Calculated properties

According to vdW-DF-cx, a 2D slab of InSbTeSe2 (remark: doubtful: it includes the strain energy of another functional's geometry) has an energy of mixing from InSbTe3 and InSbSe3 as such sheets of 25.03 meV/atom.